Simulation summary

NaSbSeS (space group P2/m); LAK; onset of strong absorption (10 per μm) 2.044 eV; reflectance at 589 nm 35.36 %; refractive index at 589 nm 3.865; extinction coefficient at 589 nm 0.498; refractive index at 193 nm 0.921; extinction coefficient at 193 nm 2.232
TiZrHfS3Se3 (space group R3); rev-vdW-DF2; onset of strong absorption (10 per μm) 1.042 eV; reflectance at 589 nm 39.55 %; refractive index at 589 nm 2.331; extinction coefficient at 589 nm 2.081; refractive index at 193 nm 1.629; extinction coefficient at 193 nm 1.635
SnIrTiNa (space group F-43m); HSE06; onset of strong absorption (10 per μm) 2.232 eV; reflectance at 589 nm 45.35 %; refractive index at 589 nm 5.123; extinction coefficient at 589 nm 0.074; refractive index at 193 nm 1.440; extinction coefficient at 193 nm 2.050
TlCuTiSe3 (space group P21/m); PBEsol; onset of strong absorption (10 per μm) 1.179 eV; reflectance at 589 nm 43.86 %; refractive index at 589 nm 3.842; extinction coefficient at 589 nm 1.982; refractive index at 193 nm 1.438; extinction coefficient at 193 nm 1.909
ZnMgSn4O6 (space group Pm); HSE06; onset of strong absorption (10 per μm) 2.455 eV; reflectance at 589 nm 20.13 %; refractive index at 589 nm 2.626; extinction coefficient at 589 nm 0.059; refractive index at 193 nm 1.531; extinction coefficient at 193 nm 0.839
AgZnInS3 (space group P1); HSEsol; onset of strong absorption (10 per μm) 3.277 eV; reflectance at 589 nm 20.14 %; refractive index at 589 nm 2.619; extinction coefficient at 589 nm 0.146; refractive index at 193 nm 2.663; extinction coefficient at 193 nm 1.338
2H-silicon carbide (space group P63mc); mBJ; onset of strong absorption (10 per μm) 5.777 eV; reflectance at 589 nm 18.65 %; refractive index at 589 nm 2.520; extinction coefficient at 589 nm 0.000; refractive index at 193 nm 3.824; extinction coefficient at 193 nm 0.597 [experiment: refractive index = 2.6686 (2H, at 500 nm)]
CuBC4N4 (copper(I) tetracyanoborate) (space group P-43m); B1WC; onset of strong absorption (10 per μm) 4.757 eV; reflectance at 589 nm 8.093 %; refractive index at 589 nm 1.795; extinction coefficient at 589 nm 0.000; refractive index at 193 nm 0.286; extinction coefficient at 193 nm 0.500
Mg3V2O8 (magnesium orthovanadate) (space group R-3m); r²SCAN; onset of strong absorption (10 per μm) 3.833 eV; reflectance at 589 nm 14.26 %; refractive index at 589 nm 2.213; extinction coefficient at 589 nm 0.000; refractive index at 193 nm 1.928; extinction coefficient at 193 nm 0.784
CoAsS (cobalt sulfarsenide) (space group P213); HSE06; onset of strong absorption (10 per μm) 2.469 eV; reflectance at 589 nm 38.85 %; refractive index at 589 nm 4.308; extinction coefficient at 589 nm 0.070; refractive index at 193 nm 2.032; extinction coefficient at 193 nm 2.590
Sn2TeSeO10 (space group C2); B3PW91; onset of strong absorption (10 per μm) 4.615 eV; reflectance at 589 nm 8.556 %; refractive index at 589 nm 1.827; extinction coefficient at 589 nm 0.000; refractive index at 193 nm 1.868; extinction coefficient at 193 nm 0.488
Ba3SiO5 (tribarium silicate) (space group P-43m); TASK; onset of strong absorption (10 per μm) 6.880 eV; reflectance at 589 nm 7.016 %; refractive index at 589 nm 1.721; extinction coefficient at 589 nm 0.000; refractive index at 193 nm 2.036; extinction coefficient at 193 nm 0.074
MgTe (space group Fm-3m); r²SCAN; onset of strong absorption (10 per μm) 2.980 eV; reflectance at 589 nm 26.15 %; refractive index at 589 nm 3.093; extinction coefficient at 589 nm 0.000; refractive index at 193 nm 1.614; extinction coefficient at 193 nm 2.840
Os2KCsF12 (space group R-3m); PBEsol; onset of strong absorption (10 per μm) 4.378 eV; reflectance at 589 nm 6.156 %; refractive index at 589 nm 1.660; extinction coefficient at 589 nm 0.000; extinction coefficient at 193 nm 0.005
Ca4GeTe5 (space group I4); r²SCAN; onset of strong absorption (10 per μm) 2.357 eV; reflectance at 589 nm 29.77 %; extinction coefficient at 589 nm 0.008; refractive index at 193 nm 1.576; extinction coefficient at 193 nm 2.006
Hg2Zn2Cd2S3Se3 (space group Cm); r2SCAN+rVV10; onset of strong absorption (10 per μm) 2.416 eV; reflectance at 589 nm 23.19 %; refractive index at 589 nm 2.817; extinction coefficient at 589 nm 0.316; refractive index at 193 nm 1.934; extinction coefficient at 193 nm 1.910